| Crystal | Space group | Case | Method | Remark | Result | lab value |
|---|---|---|---|---|---|---|
| VReS4 | P-6m2 | - | LDA | - | density of states within about 0.2 eV of the Fermi energy 0.853 states/eV per atom | - |
| VSe$_2$ | - | 2D sheet | r2SCAN+rVV10 | - | density of states within about 0.2 eV of the Fermi energy 0.475 states/eV per atom; spin polarization near the Fermi level 84.02 %; maximum spin magnetic moment on a single atom 1.338 μB | - |
| NiFe | C2/m | +0.8% uniaxial strain along [001] | PBE | - | density of states within about 0.2 eV of the Fermi energy 0.872 states/eV per atom; mean Fermi speed 3.023 10⁵ m/s; spin polarization near the Fermi level -63.13 %; maximum spin magnetic moment on a single atom 2.631 μB; elastic strain energy 0.498 meV atom⁻¹; uniaxial tensile stress (negative in compression) 1.881 GPa | unstrained Fe0.5Ni0.5 (alloy, Fm-3m): ordered moment 2.6 μB (for Fe, neutron diffraction and magnetometry) |
| NbFeB | P$\bar{6}$2m, #189 | - | r2SCAN | - | density of states within about 0.2 eV of the Fermi energy 0.433 states/eV per atom | - |
| Hf$_3$ZrC$_4$ | R$\bar{3}$m, #166 | -1.5% uniaxial strain along [0001] | PBE | - | density of states within about 0.2 eV of the Fermi energy 0.140 states/eV per atom; elastic strain energy 3.725 meV atom⁻¹; uniaxial tensile stress (negative in compression) -6.076 GPa | - |
| PbWS$_3$Se | P3m1, #156 | - | rev-vdW-DF2 | - | density of states within about 0.2 eV of the Fermi energy 0.366 states/eV per atom | - |
| Si$_2$CGe | Pmm2, #25 | +4.5% shear strain between [100] and [001] | PBEsol+SOC | - | density of states within about 0.2 eV of the Fermi energy 0.150 states/eV per atom; mean Fermi speed 4.781 10⁵ m/s | - |
| PbGeSe$_3$ | P3m1, #156 | +3% biaxial strain in the (0001) plane | r2SCAN+rVV10 | doubtful: it relaxed to a cell whose proportions differ from the given one's by over 8% | density of states within about 0.2 eV of the Fermi energy 0.333 states/eV per atom; elastic strain energy 9.017 meV atom⁻¹; average in-plane normal stress (+ tensile, − compressive) 1.779 GPa | - |